Computed values

With r2SCAN, we obtain for Ba₂Nb₅HO₉ (space group P4/mmm) a density of 6.83 g/cm³, a cohesive energy of 6.44 eV/atom and a states at Fermi level of 0.165 per eV per atom.
Calculations on Sc4Zr5C6N2HF (space group R3m) with r2SCAN yield a density of 5.36 g/cm³, an energy above competing phases of 29 meV/atom, a cohesive energy of 6.83 eV/atom and a states at Fermi level of 0.10 per eV per atom.
With r2SCAN, we obtain for Cu₄CdZnGe₂O₈ (space group Pbcm) a density of 6.26 g/cm³, an energy above competing phases of 35 meV/atom and a cohesive energy of 4.26 eV/atom.
With r2SCAN, we obtain for zinc-blende AlP (space group F-43m) a density of 2.34 g/cm³, an energy above competing phases of -589 meV/atom and a cohesive energy of 4.24 eV/atom. As measured, AlP (F-43m) has a density of 2.38 g/cm³ (zincblende) and a cohesive energy of 4.26 eV per atom (bulk 3D crystal).
Calculations on Sc₃TiC₂ (space group R3̄m) with r2SCAN yield a density of 3.48 g/cm³, an energy above competing phases of 55 meV/atom, a cohesive energy of 5.92 eV/atom and a states at Fermi level of 0.46 per eV per atom.
With PBEsol, we obtain for ZrSiTe (space group P4/nmm) a density of 6.57 g/cm³, an energy above competing phases of -58 meV/atom and a states at Fermi level of 0.10 per eV per atom. When it is measured, the density is 6.309 g/cm³ (tetragonal, X-ray density from lattice parameters).
With r2SCAN, we obtain for La4Ni3Ir (space group R-3m) a density of 7.08 g/cm³, an energy above competing phases of 68 meV/atom, a cohesive energy of 4.96 eV/atom and a states at Fermi level of 0.92 per eV per atom.
With r2SCAN, we obtain for Sn₅As₆ (space group P3̄m1) (ISPIN = 1) a density of 6.49 g/cm³, a cohesive energy of 3.01 eV/atom and a states at Fermi level of 0.438 per eV per atom.
With r2SCAN, we obtain for Ag₄₈In₁₅P (space group P6̄m2) a density of 9.85 g/cm³, an energy above competing phases of 24 meV/atom, a cohesive energy of 2.80 eV/atom and a states at Fermi level of 0.29 per eV per atom.
With r2SCAN, we obtain for Ac₂NiN (space group Cmcm) a density of 9.50 g/cm³, an energy above competing phases of 32 meV/atom, a cohesive energy of 4.85 eV/atom and a states at Fermi level of 0.49 per eV per atom.
With r²SCAN+rVV10, we obtain for BiZn₃O₃F₅ (space group Pmn2₁) a density of 6.37 g/cm³, a cohesive energy of 3.74 eV/atom and a states at Fermi level of 0.019 per eV per atom.
With r2SCAN, we obtain for ErNi2Al (space group P63/mmc) a density of 8.12 g/cm³, an energy above competing phases of 15 meV/atom and a states at Fermi level of 0.52 per eV per atom.
Calculations on In₂Ga₁₃RhO₂₄ (space group P1) with r²SCANh yield a density of 6.28 g/cm³.
With r2SCAN, we obtain for NiAuSn₂ (space group P3̄m1) a density of 10.48 g/cm³, an energy above competing phases of -27 meV/atom, a cohesive energy of 3.85 eV/atom and a states at Fermi level of 0.47 per eV per atom.
Calculations on Ba14AcBi6In6PaO42 (space group R-3) with r²SCANh yield a density of 7.64 g/cm³ and an energy above competing phases of 6 meV/atom.
Calculations on Mg2MnTiN4 (space group P2/m) with PBEsol yield a density of 4.63 g/cm³ and an energy above competing phases of 22 meV/atom.
Calculations on Hg2TlI (space group I4/mmm) with r²SCAN+rVV10 yield a density of 9.08 g/cm³, an energy above competing phases of 110 meV/atom, a cohesive energy of 1.55 eV/atom and a states at Fermi level of 0.03 per eV per atom.
With r2SCAN, we obtain for Sc8B8N3Cl (space group P-3m1) a density of 3.74 g/cm³, an energy above competing phases of 22 meV/atom, a cohesive energy of 6.23 eV/atom and a states at Fermi level of 0.26 per eV per atom.
Calculations on V4Mn3Cu (space group Pmma) with r2SCAN yield a density of 6.96 g/cm³, an energy above competing phases of 22 meV/atom, a cohesive energy of 4.18 eV/atom and a states at Fermi level of 0.57 per eV per atom.
Calculations on Pb₅ThHf₄O₁₅ (space group R3c) with r2SCAN yield a density of 9.86 g/cm³, an energy above competing phases of 77 meV/atom and a cohesive energy of 6.27 eV/atom.
With r2SCAN, we obtain for ZnBe4Te5 (space group R3m) a density of 5.16 g/cm³, an energy above competing phases of 19 meV/atom and a cohesive energy of 3.27 eV/atom.
With r²SCAN+rVV10, we obtain for Mg₂NiS₂O₆F₈ (space group C2/m) a density of 2.98 g/cm³, an energy above competing phases of 129 meV/atom and a cohesive energy of 4.20 eV/atom.
With PBEsol, we obtain for NiCo₄Te₁₀ (space group C2/m) a density of 8.08 g/cm³, an energy above competing phases of 20 meV/atom and a states at Fermi level of 0.51 per eV per atom.
With PBEsol, we obtain for Hf₆OsTe₂ (space group P6̄2m) a density of 13.66 g/cm³, an energy above competing phases of 17 meV/atom and a states at Fermi level of 0.55 per eV per atom.